Calculated properties

We ran HSE06 on the H_i-Al_Ti associate in rutile (titanium dioxide) (charge +1, spin 1/2, about C1 symmetry, nucleus: O with 3 Ti at 1.95 to 2.00 Å, 2.77 Å from the atom with the most spin) and found that its principal ¹⁷O hyperfine value (smallest in size) is -1.27 MHz, its principal ¹⁷O hyperfine value (middle in size) is -1.52 MHz, its principal ¹⁷O hyperfine value (largest in size) is -13.8 MHz and its core-polarization part of the isotropic ¹⁷O hyperfine coupling is 3.32 MHz.
We ran DLPNO-CCSD(T)/CBS//B3LYP-D4 plus ωB97M-V/SMD solvation with no outer waters on the aqueous equilibrium [Ag(C2H3O2)(H2O)2] + C2H3O2⁻ ⇌ [Ag(C2H3O2)2]⁻ + 2 H2O (ligand, in any protonation state: acetate) (remark: the same calculation in ωB97M-V/SMD missed its lab check; the method's mean absolute error on like measurements is 9.5 log units) and found that its log10 of the binding constant at 25 °C is 6.6.
When the Zn_Si defect in orthorhombic silicon carbodiimide nitride (Aea2, #41) is calculated with HSE06 (remark: this charge state isn't settled), the distance from the Zn atom to its nearest neighbour, N (charge +4) is 1.83 Å, the displacement of the Zn atom from the lattice site (charge +4) is 1.72 Å, the distance from the Zn atom to its nearest neighbour, N (charge +3) is 1.85 Å, the displacement of the Zn atom from the lattice site (charge +3) is 1.69 Å, the distance from the Zn atom to its nearest neighbour, N (charge +2) is 1.84 Å and the displacement of the Zn atom from the lattice site (charge +2) is 1.57 Å.
When an ordered monolayer of the thiol C12H26S (R-SH → RS* + ½ H2, R = dodecyl) on bare (111)-oriented nickel surface (molecules packed at 4.81 per nm², 1 to a cell) is calculated with optB88-vdW on rev-vdW-DF2 geometries (remark: not checked against measurements; noisy by about 0.05 eV), the work function of the uncoated surface is 5.39 eV.
We ran RPBE//r2SCAN+rVV10 on the etch step (*Ge)SiH2(OH) + HF(g) + H2O(g) → *GeH + H2O(g) + SiH2F(OH)(g) (HF breaking the last Si-Ge back bond, with H2O as the proton's relay) on Ge(111), with one H on each top Ge atom (1.25 nm² cell) (remark: not checked against measurements) and found that its co-adsorption energy of both molecules before reaction (negative if bound) is -0.49 eV, its reaction energy (from the separated reactants to the separated products) is -1.25 eV, its reaction energy (from the separated reactants to the adsorbed products, before desorption) is -1.08 eV and its desorption energy of both gaseous products is -0.17 eV.
When the band of the skeletal bend at C bonded to two C and N (mixed with the skeletal bend at CH bonded to two C; the 2nd highest in wavenumber of 3 such; one mode per cell) at the reacting site after the step OH* + aniline → NHPh* + H2O on HfO2(-111) (monoclinic, hydroxylated, terminal OH 2.3/nm², bridging OH 2.3/nm²) (1.3 nm² surface cell) is calculated with r2SCAN+rVV10 (remark: such values missed their lab check in r2SCAN+rVV10; the product may have lower forms), the harmonic wavenumber is 558 cm-1.
When H interstitial in the interfacial region of Al2O3 on In-terminated (001) InP (6.1 Å into the InP from interface 2, the lower cation-terminated (001) face of InP against Al2O3, bonded to 1 P at charge +1, bonded to 1 In at charge -1) is calculated with HSE06 (remark: one site in one model; its depth differs with its charge; this method missed its lab check; includes rebonding), the mass-weighted displacement ΔQ between the charge states (+1/-1) is 10.5 amu^½ Å.
When the reaction O-H* + O-GaMe2* → (O)2GaMe* + CH4 (later ligand exchange; following O-H* + GaMe3 → O-GaMe2* + CH4; the grafted Ga is bonded to two O of the surface) on OH-terminated amorphous InGaZnO4 (6.9 OH/nm²) (1.16 nm² supercell) is calculated with HSE06-D3(BJ)//r2SCAN+rVV10 (remark: r2SCAN+rVV10 missed its lab check on barriers; one patch of a glass that a learned potential made; other bonds change too; the ligand first passes to the surface, so it's no direct exchange), the activation barrier (largest rise from a minimum to a saddle) is 1.46 eV and the reverse barrier (largest rise from a minimum to a saddle) is 1.04 eV.
We ran rev-vdW-DF2//r2SCAN+rVV10 on SiMe3Cl adsorbed on bare tetragonal SrTiO3(001), SrO-ended (adsorbed without dissociation, 0.83/nm²) (remark: not checked against measurements; the real surface's reconstruction is left out; at best metastable, as a reacted form is lower in r2SCAN+rVV10) and found that its adsorption energy (negative if bound) is -0.55 eV.
When the gas-phase formation of Ti(CH3)Br3 and Ga(CH3)2Br from TiBr4 and Ga(CH3)3 via ligand exchange is calculated with ωB97M-V//ωB97X-D3(BJ) (remark: not checked against measurements), the reaction enthalpy at 298 K is -11.4 kJ/mol, the Gibbs energy of reaction at 100 °C and 1 bar is -19.0 kJ/mol, the Gibbs energy of reaction at 200 °C and 1 bar is -21.8 kJ/mol, the Gibbs energy of reaction at 300 °C and 1 bar is -24.9 kJ/mol and the Gibbs energy of reaction at 400 °C and 1 bar is -28.1 kJ/mol.
When wurtzite AlN with Y on 33.3% of the cation sites ((0001) film at +1% biaxial strain, one quasi-random Al32Y16N48 cell, uniform polarization reversal through the layered hexagonal structure) is calculated with r2SCAN (remark: not checked against measurements), the switching barrier is 284.7 meV per formula unit and the energy of the reversed state relative to the start, with the dopants left in place is 0.9 meV per formula unit.
When the pre-reaction complex of the gas-phase oxidative addition RuH2(PF3)3 + HI → RuH3I(PF3)3 (singlet spin state) is calculated with ωB97X-D3(BJ), the I-H distance (bond that the reaction breaks) is 1.61 Å, the I-H Mayer bond order (bond that the reaction breaks) is 0.95, the Ru-I distance (bond that the reaction forms) is 2.69 Å, the Ru-I Mayer bond order (bond that the reaction forms) is 0.60, the Ru-H distance (bond that the reaction forms) is 3.45 Å and the Ru-H Mayer bond order (bond that the reaction forms) is 0.00.
When the second intermediate in the aqueous cleavage of the Si-O bond of Si(OH)2-O in the ring Si(OH)2O(SiH2O)4 (a cluster model of SiO2) by HF with H3PO4 (3 further explicit waters, etchant at 1 mol/L, its parts already together, associative path; at this point: adduct) is calculated with ωB97M-V/SMD//B3LYP-D4, the Si-O Wiberg bond order (bond to the leaving group) is 0.37, the intrinsic atomic orbital charge on the central Si is 1.94 e, the intrinsic atomic orbital charge on the leaving O is -0.86 e and the Si-F Wiberg bond order (new bond) is 0.54.
When La on Si's site near the interface of nitrided SiO2 on the polar faces of 4H-SiC (depth 2.9 Å into 4H-SiC measured from interface 1, the (0001) Si face of 4H-SiC facing nitrided SiO2) is calculated with r2SCAN (remark: one site in one model; one charge is only metastable), the transition level above valence band of 4H-SiC (+2/+1) is -0.23 eV and the transition level above valence band of 4H-SiC (+2/0) is -0.05 eV.
We ran HSE06 ΔSCF on r2SCAN geometries on an In atom (neighbours O at 2.10, 2.14, 2.18, 2.27, 2.32 and 2.39 Å; nearest metal In at 3.15 Å; 2.4 Å from the defect) at interstitial H (charge +1; as a hydroxyl; nearest metals In at 2.4 Å, In at 2.7 Å, In at 2.8 Å, In at 2.9 Å and In at 3.7 Å) in amorphous In2O3 (remark: not checked against measurements; a learned potential made the glass; without the cell's charged background, about 0.2 eV higher per unit of positive charge) and found that its core-level In 3d binding-energy shift (relative to its element's mean in the defect-free film) is 0.63 eV.
We ran r2SCAN on cubic indium arsenide (F-43m, #216) ([111] tensile test at a constant confining pressure of 8 GPa, other stresses relaxed, stress and strain measured from the hydrostatically compressed state) and found that its true tensile stress (at 30% tensile strain) is 18.3 GPa.
We ran rev-vdW-DF2 on the band of the torsion of CH3 bonded to three Ru (one mode per cell) at the reacting site after the step AlMe3 → AlMe2* + Me* on Ru(0001) with hcp-site O at one-quarter-monolayer coverage in a (2×2) arrangement (1.0 nm² surface cell) (remark: such values missed their lab check in r2SCAN+rVV10; the product may have lower forms) and found that its harmonic wavenumber is 343 cm-1.
We ran HSE06 ΔSCF on r2SCAN+rVV10 geometries on an F atom (bonded to C; F-C 1.31 Å) of intact adsorbed octafluorocyclobutane on bare β-Si3N4(0001) (coverage 0.67 per nm²) (remark: not checked against measurements; the surface is metastable, as it has a lower form; at best metastable, as a reacted form is lower) and found that its core-level F 1s binding-energy shift (relative to F bonded to C in gaseous C4F8) is 0.01 eV.
When Ru at the Σ17 (410)[001] symmetric tilt grain boundary in fcc Cu (one solute atom per 0.79 nm²) is calculated with r2SCAN (remark: only its sign was checked against measurements), the Rice-Wang change in the work of separation per solute atom (negative if embrittling) (solute left where the cleavage finds it) is 0.84 eV and the change in the work of separation per area (solute left where the cleavage finds it) is 0.17 J/m².
When the reaction Si-O + NH3 → Si-NH2 + H-O of one molecule with one Si-O bond in amorphous Y2Si2O7 (at one 1.65 Å bond picked for a low product, with the attacked Si bonded to 4 O, and the leaving O to 1 Si and 2 Y at angles of 92° and 122° to the bond) is calculated with r2SCAN on r2SCAN+rVV10 geometries (remark: barely checked against measurements; a learned potential made the glass; other bonds change too; probably about 0.2 eV too low, to judge by coupled cluster on molecules; the search is unsure in glasses with a metal; includes the molecule's move from another atom, where it may react more easily), the activation barrier (from the molecule's lowest state beside the bond) is 0.87 eV.
We ran r2SCAN + Landauer transport on Mn_Co at the Σ3 (112)[1-10] STGB in fluorite-type CoSi2 (0.96 at/nm² of solute) (remark: this method missed its lab check on pure metals' clean boundaries; what a magnetic solute adds depends strongly on the functional; may not be converged) and found that its specific resistance added to the clean boundary's is 0.17 fΩ m², its specific resistance is 1.88 fΩ m², its mean electron reflection probability is 60.4 % and its Landauer conductance per area is 0.3213 ×10¹⁵ S/m².
When AlCl2I adsorbate on Ni2Al3(10-11), Al-terminated is calculated with detailed balance with unit sticking on optB88-vdW//rev-vdW-DF2 (remark: the same calculation in rev-vdW-DF2 missed its lab check on binding energies), the log10 of the desorption rate constant in s⁻¹ (200 °C) is -12.0, the log10 of the desorption rate constant in s⁻¹ (300 °C) is -7.0 and the log10 of the desorption rate constant in s⁻¹ (400 °C) is -3.5.
We ran r2SCAN+rVV10 on a surface O atom (bonded to 2 H and Al; donating an H bond to O; 0.2 Å below the adsorbate-free surface's top heavy atom) beside intact adsorbed HfCl4 on hydroxylated α-Al2O3(0001), with 5.1 terminal OH and 5.1 bridging OH per nm² (coverage 0.73 per nm²) (remark: a bond of the surface opens) and found that its shortest bond length O-H is 0.96 Å, its longest bond length O-H is 1.03 Å, its bond length O-Al is 1.85 Å and its hydrogen-bond length from H to its acceptor (donated to O) is 1.58 Å.
We ran rev-vdW-DF2 on the band of the umbrella of CH3 bonded to N (mixed with the antisymmetric deformation of CH3 bonded to N; 6 modes per cell) at the reacting site after the step La-O-H* + Hf(NMe2)4 → La-O-Hf(NMe2)3* + HNMe2 (earlier: LaCp3 binds at O-H and loses Cp as CpH, then H2O replaces the grafted group's Cp with OH, releasing CpH (twice)) on SiO2(101) (α-cristobalite, 4.9 single silanols/nm²) (1.6 nm² surface cell) (remark: such values missed their lab check in r2SCAN+rVV10; other bonds also changed, which the equation doesn't show; the product may have lower forms) and found that its harmonic wavenumber (intensity-weighted mean) is 1410 cm-1.
We ran HSE06 on the Na_Si defect in 3C-silicon carbide (F-43m, #216) (remark: a further charge may be stable) and found that its highest stable charge is 1 e.
When a ferroelectric Pca2_1 Hf0.5Zr0.5O2(001) film sandwiched between W(110) electrodes under short-circuit conditions (8 cation planes thick, ordered alloy, bcc W strained to fit the film, abrupt single-domain model, polarization counted from cubic fluorite, with 1/2 O added and 1/2 H added for each outermost cation at its top interface, polarized away from the top interface) is calculated with PBEsol on r2SCAN+rVV10 geometries (remark: not checked against measurements), the out-of-plane electric field in the film (negative if it opposes the polarization) is 2.2 MV/cm.
When SiI3OCH(CH3)2* → CH3CH(CH3)O* + SiI3* on Si/Ti-terminated Ti5Si3(0001) is calculated with rev-vdW-DF2 (remark: the program warned about an electronic state; it probably has a faster way to split; further bonds break past the saddle), the O-Si distance in the transition state (breaking bond) is 2.50 Å, the magnitude of the transition state's imaginary frequency (rigid slab) is 206 cm-1, the net Bader charge on the adsorbate in the transition state is -1.25 e and the zero-point correction to the forward barrier is -0.03 eV.
When scission of surface-bound CH2C into surface-bound CH2 and a carbon adatom on Rh(100) is calculated with harmonic transition-state theory on RPBE//rev-vdW-DF2 (remark: further bonds break past the saddle), the log10 of the forward rate constant in s⁻¹ (200 °C) is 1.0, the log10 of the forward rate constant in s⁻¹ (300 °C) is 3.1, the log10 of the forward rate constant in s⁻¹ (400 °C) is 4.7 and the log10 of the backward rate constant in s⁻¹ (300 °C, per site at unit coverages) is 1.6.
We ran rev-vdW-DF2 on chlorine ad-atom on a free-standing GaTe sheet one layer thick (remark: not checked against measurements) and found that its binding energy of the free neutral atom to the sheet (positive if bound) is 1.44 eV.
We ran r2SCAN on Ni in an interstitial site at the As core of the sessile vacancy-type Frank partial in cubic gallium arsenide (F-43m, #216) (b = 1/3⟨111⟩, ξ = ⟨110⟩, SF plane (111), best core geometry from the search, supercell length 16.0 Å per defect along the line) (remark: this method missed its lab check in Si; the clean core has a lower form, which was corrected for; includes the potential of a charged line, which depends on the cell) and found that its binding energy to the dislocation (positive if they attract, Fermi level 0.09 eV above the valence band) is 1.62 eV and its binding energy to the dislocation (positive if they attract, Fermi level 0.85 eV above the valence band) is 1.26 eV.
When interstitial Ga near the amorphous-SiO2-on-amorphous-InGaZnO4 interface (model 2) (2.3 Å from interface 2 in a-SiO2, bonded to 4 O for q = +3 and to 1 O for q = +1) is calculated with HSE06 (remark: one site in one model; not converged with the cell's size; its depth differs with its charge; this method missed its lab check), the effective correlation energy U (charge +2) is -1.05 eV.
When an unsupported 6-cation-layer Hf0.5Zr0.5O2 (101) slab cleaved from the tetragonal P42/nmc phase (indexed on a 3.6 × 3.6 × 5.2 Å cell, Hf and Zr in alternate planes, with 2 H2O taken up on each face, doped with 1 Sr for Hf and 1 O vacancy per 45 Å² cell, dopants in the outermost cation layer at the face with the higher vacuum level before doping) is calculated with one-shot HSE06 on r2SCAN+rVV10 orbitals and geometries (remark: not checked against measurements), the solution energy (taking up rock-salt SrO and giving off monoclinic HfO2) is -1.459 eV per Sr.